Calculated properties

monoclinic YAl3P3N (space group Cm, no. 8)
functional: SCAN
remark: doubtful: it includes the strain energy of another functional's geometry
energy of mixing from YAl3N4 and YAl3P4 in the Cm structure: -86.01 meV/atom